Simulation summary

## vanadium disilicide (P6222, #180), O interstitial (O_i)
PBEsol results
remark: not checked against measurements
formation energy above that of the most favorable O site, at the V-rich extreme where the formation energy of a native defect falls to zero: 0.43 eV
formation energy above that of the most favorable O site, at the Si-rich extreme where the formation energy of a native defect falls to zero: 1.81 eV
formation energy relative to the most stable O site, at the midpoint of the chemical potential range: 0.04 eV

## the reaction AlH3(N(CH3)3)* → AlH2(N(CH3)3)* + H* on Al/Ni-terminated NiAl(110) precovered with 12.8 Al per nm², 0.94 nm² cell
rev-vdW-DF2 results
remark: this method missed its lab check on clean surfaces' barriers
ETS − EIS, with the adsorbed reactant as initial state: 0.09 eV
transition-state energy relative to the gas-phase reactant: -0.98 eV
transition-state destabilisation relative to the clean surface, both energies referenced to the gas (positive = less stable): 0.86 eV

## SiCl4 adsorption complex on an isolated two-dimensional MoS2 single layer, molecularly adsorbed at 0.72 per nm²
RPA@PBEsol//r2SCAN+rVV10 results
remark: not checked against measurements
adsorption energy (negative if bound): -0.33 eV

## amorphous InGaZnO4, O atom (neighbours Ga at 1.91 Å (which has 4 O), In at 2.08 Å (5 O), Zn at 2.19 Å (4 O), In at 2.38 Å (3 O); 2.98 Å from the defect) at an O vacancy holding one H (charge -1; as H on metal; the missing O was bonded to 3 In and 1 Zn; nearest metals In at 2.1 Å, Zn at 2.3 Å, In at 2.5 Å, In at 2.8 Å and Ga at 3.0 Å)
r2SCAN results
remark: such values missed their lab check; a learned potential made the glass; it may ionize in a larger cell; metals trap two of the electrons, and in HSE06 such forms are almost never as stable as charge +1; includes a lasting rearrangement of the glass
¹⁷O QCC (C_Q): 3.50 MHz
quadrupolar asymmetry: 0.61

## gaseous RuH(cyclo[NSiH2NHSiH2])(C2H5)Cp(CO)
ωB97X-D3(BJ) results
remark: a species has a lower, rearranged form
electric dipole magnitude: 3.69 D

## amorphous Ga-Zn oxide (Ga:Zn = 5:1), O atom (neighbours Ga at 1.82 Å (which has 4 O), Ga at 1.83 Å (4 O), Zn at 2.11 Å (5 O); 2.65 Å from the defect) at an O vacancy (charge +2; the missing O was bonded to 3 Ga; nearest metals Ga at 2.3 Å, Ga at 2.3 Å, Ga at 2.6 Å, Ga at 2.8 Å and Ga at 3.5 Å)
r2SCAN results
remark: not checked against measurements; a learned potential made the glass; without the cell's charged background, about 0.2 eV higher per unit of positive charge; with the core hole its sign may differ
initial-state O 1s core-level binding energy shift relative to the O average in the defect-free film: -0.17 eV
change in the atom's initial-state O 1s binding energy on introducing the defect: -0.45 eV

## gas-phase reaction In(iPr-amd) + H2O → In(OH) + HiPr-amd, iPr-amd: N,N'-diisopropylacetamidinato
r2SCAN-D4//PBE0-D3(BJ) results
remark: not checked against measurements; the saddle lies below the separated products; the reactants first form a complex; the barrier from the reactants' complex may be much higher
one-step enthalpic barrier at 298 K, measured from the isolated reactants: -33.0 kJ/mol

## diamond cubic Si (Fd-3m), Al on Si's site next to Au on Si's site, charge +1, spin 1/2, about Cs symmetry, nucleus: Si with 4 Si at 2.33 to 2.36 Å, 6.17 Å from the atom with the most spin, mean of 2 alike
HSE06 results
N↑ − N↓ in the atom's Voronoi cell: 0.028 electrons
Ns↑ − Ns↓ in the atom's PAW sphere: 0.001 electrons
PAW-sphere p spin population of the atom: 0.011 electrons
d-projected spin magnetization within the atom's PAW sphere: 0.002 electrons

## monoclinic HfO2 (P21/c), Nb on Hf's site, net spin 0 μB at charge +1 and 1 μB at charge 0
r2SCAN results
remark: the host also self-traps holes; such barriers missed their lab check, and real ones can be far lower
Eb,p (classical, CC diagram, q = 0 before capture): 1.70 eV
hole capture barrier from Marcus theory (initial charge state 0): 1.58 eV

## the reaction MoOF3* → MoF3* + O* on Mo(111)
optB88-vdW//rev-vdW-DF2 results
remark: the same calculation in rev-vdW-DF2 missed its lab check
ETS − EIS, with the adsorbed reactant as initial state: 0.69 eV

## gaseous CF2Cl2, name: dichlorodifluoromethane
CCSD(T)//ωB97X-D3(BJ) results
vertical ionisation energy (VIE): 12.24 eV
adiabatic ionization energy: 11.73 eV

## Gd substituting for Hf at the 180° domain wall on (110) in ferroelectric orthorhombic (Pca2_1) Hf0.5Zr0.5O2, with the tetragonal pattern reversed and the polar layers in register, cations ordered in planes that alternate along c, charge -1, defect at (0.5, 0.5, 0) of the non-polar parent's cell, one defect per 74 Å² of wall, wall moving with oxygen crossing the cation plane
LDA on r2SCAN+rVV10 geometries results
remark: not checked against measurements; depends on the cell's width; uncorrected for its images' field, which can attract the wall
activation energy of the single wall step that crosses the defect, taken in the easier direction: 0.171 eV
domain-wall step barrier through the defect, harder direction: 0.412 eV
highest overall energy barrier for domain-wall motion past the defect in the easier direction: 0.424 eV
maximum cumulative energy rise as the domain wall passes the defect, harder direction: 0.467 eV

## 4H-carborundum, C–O defect pair (C_i–O_i), 4H polytype, charge +2, Cs symmetry, local vibrational mode: the 2nd highest of 6 found about its light atoms
PBEsol at r2SCAN's lattice results
remark: further local modes may be missing
harmonic wavenumber ν̃: 1088 1/cm

## polar orthorhombic ZrO2 (space group Pca2₁), single-domain (011) epitaxial film at +1% in-plane biaxial strain, 1 ∥ long axis, 3 ∥ polarization defined relative to the fluorite phase
LDA results
remark: not checked against measurements
elastic stiffness C11: 373 GPa
elastic stiffness C22: 378 GPa
elastic stiffness C33: 366 GPa
elastic stiffness C23: 125 GPa
elastic stiffness C13: 115 GPa
elastic stiffness C12: 149 GPa

## O2 adsorbed on Si-terminated ZrSi2(021) (axes c < a < b)
optB88-vdW//rev-vdW-DF2 results
remark: the same calculation in rev-vdW-DF2 missed its lab check on binding energies; some starts fell apart, so it may be short-lived
harmonic Gibbs free energy of adsorption at 10 Pa and 200 °C: -1.79 eV
harmonic Gibbs free energy of adsorption at 10 Pa and 300 °C: -1.54 eV
harmonic Gibbs free energy of adsorption at 10 Pa and 400 °C: -1.30 eV

## the reaction Ru(CH3)* + H* → Ru* + CH4* on Ru(0001)
optB88-vdW//rev-vdW-DF2 results
remark: this method puts whole depositions too far uphill
surface reaction energy ΔE, each adsorbate in its own cell: 0.33 eV

## gas-phase reaction AsMe2(NCO) → AsMe2 + NCO
PBE0-D3(BJ) results
remark: not checked against measurements
bond-breaking enthalpy at 298 K: 338.2 kJ/mol
entropy of reaction at 298 K and 1 bar: 162 J/(mol K)

## Ca-Hf co-doped h-BN-like Al0.67Sc0.33N (2.08% Ca, 2.08% Hf of cation sites), constrained to be planar, fully relaxed, single Al30Sc16HfCaN48 SQS
r2SCAN+rVV10 results
remark: not checked against measurements
cell parameter a: 3.453 Å
cell parameter c: 4.309 Å

## surface step SiH3OH(ads) → SiH3(ads) + OH(ads) on CsCl-structured RuSi(110) with mixed Ru/Si termination
rev-vdW-DF2 results
remark: it probably has a faster way to split
dTS(O-Si), breaking bond: 2.56 Å
magnitude of the imaginary frequency at the transition state in the rigid-slab approximation: 139 1/cm
net adsorbate charge at the transition state from Bader analysis: -0.42 e
E_ZPE(TS) − E_ZPE(IS): -0.05 eV

## AlPtZr (P-62m, #189), r2SCAN-relaxed structure
r2SCAN + SOC results
Fermi velocity averaged over the Fermi surface: 3.20 ×10⁵ m/s

## gaseous CoHCl, name: chlorohydridocobalt
binary-encounter-Bethe (BEB) theory on Hartree-Fock orbitals with an ωB97M-V threshold results
remark: not checked against measurements; Hartree-Fock's electronic state may differ from DFT's
total ionization cross section at an incident electron energy of 12 eV: 0.105 Å²
total ionization cross section at an incident electron energy of 15 eV: 1.14 Å²
total ionization cross section at an incident electron energy of 20 eV: 2.79 Å²
total ionization cross section at an incident electron energy of 30 eV: 4.89 Å²
total ionization cross section at an incident electron energy of 50 eV: 6.50 Å²
total ionization cross section at an incident electron energy of 70 eV: 6.79 Å²

## gaseous PhNO2, name: nitrobenzene
binary-encounter-Bethe (BEB) theory on Hartree-Fock orbitals with an ωB97M-V threshold results
maximum total EI cross section: 15.1 Å²

## surface reaction Ir(CH2CHCH2)2_ads → Ir(CH2CHCH2)(CH2CHCH)_ads + H_ads on single-crystal Ir(211)
harmonic transition-state theory on RPBE//rev-vdW-DF2 results
log10(k1/s⁻¹), forward step, T = 200 °C: 8.9
log10(k1/s⁻¹), forward step, T = 300 °C: 9.7
log10(k1/s⁻¹), forward step, T = 400 °C: 10.2
log10 of the reverse reaction rate per site in s⁻¹ at unit coverages and 300 °C: 6.3

## hydroxylated α-cristobalite SiO2(101) (single silanols, 4.9 OH/nm²), Hf atom (in C6H17HfN2; bonded to H and 2 N, and to 2 O of the surface) of the adsorbed product of the step O-Hf(NEtMe)3* + H2 → O-HfH(NEtMe)2* + HNEtMe (earlier: Hf(NEtMe)4 binds at O-H and loses NEtMe as HNEtMe), areal coverage of 0.61 per square nanometer
HSE06 ΔSCF on r2SCAN+rVV10 geometries results
remark: its lab check passed, but had no case like this; its calibration, in a metal, may not carry over; the product may have lower forms; less sure for a transition metal in a compound
Hf 4f7/2 core-level binding energy (CLBE, from the surface's pre-adsorption vacuum level, aligned to one measured peak): 20.93 eV

## orthorhombic Ni3Sb, (001) top surface, current along [100], single crystal, fully diffuse surfaces, setting with a < b
r2SCAN + a Boltzmann size-effect model results
remark: not checked against measurements; its bulk resistivity comes from a calculation that missed its lab check
thin-film resistivity at 295 K and 5 nm thickness: 14.4 μΩ-cm
thin-film resistivity at 295 K and 10 nm thickness: 11.6 μΩ-cm
thin-film resistivity at 295 K and 20 nm thickness: 10.1 μΩ-cm

## SiH3SiH2 adsorbed on the Si-terminated TaSi2(10-12) surface pre-covered by 6.5 I nm⁻², surface cell area 1.53 nm²
rev-vdW-DF2 results
remark: this method missed its lab check on clean surfaces; the surface itself rearranges; an adsorbed state may be short-lived; the search may have missed a lower arrangement of the layer
E_form using SiH4 gas and H2 gas as references: 0.62 eV
adsorption energy difference from the bare surface (positive if weaker): 2.02 eV

## amorphous In-Ga-Zn-O (In:Ga:Zn = 4:1:1), O atom (bonded to 1 In, 1 Ga and 1 Zn at 1.89 to 2.09 Å), pristine, quenched model 1
HSE06 on r2SCAN geometries results
remark: such values missed their lab check; a learned potential made the glass
¹⁷O QCC (C_Q): 4.74 MHz

## interstitial O2 molecule in amorphous In-Ga-Zn oxide (In:Ga:Zn = 5:1:6), at a site beside a void where it rests at charge 0 as a triplet O2 molecule, with O bonded to Zn at 2.41 Å, and O bonded to Zn at 2.44 Å, Zn at 2.47 Å
HSE06 results
remark: a learned potential made the glass; not checked against measurements, and a related check on crystals missed; one site in one model
effective U parameter (correlation energy): 0.57 eV

## surface reaction CHNH_ads → CNH_ads + H_ads on single-crystal Ni(111)
optB88-vdW//rev-vdW-DF2 results
remark: not checked against measurements
surface reaction energy ΔE, each adsorbate in its own cell: -0.17 eV

## an extra Ga atom in organosilicate glass (SiCOH) with one methyl group to three Si, charge +1, mean over cells
PBEsol on r2SCAN geometries results
remark: not checked against measurements; the glass is a bond-switching model
diffusion barrier for 10 Å of travel starting at the global-minimum site: 0.50 eV

## Ti-doped wurtzite Zn0.67Mg0.33O with Ti on 2.08% of cation sites and charge-compensating vacancies on 2.08% of cation sites, fully relaxed, single Zn30Mg16TiO48 SQS
HSE06 results
remark: not checked against measurements
√(C33^D/ρ): 6.45 km/s

## wurtzite GaN with Sr on 25% of the cation sites and Zr on 25% of the cation sites, stress-free, one quasi-random Ga24Sr12Zr12N48 cell, single domain
r2SCAN results
remark: not checked against measurements
elastic stiffness C11: 178 GPa
elastic stiffness C12: 101 GPa
elastic stiffness C13: 91 GPa
elastic stiffness C33: 147 GPa
elastic stiffness C44: 52 GPa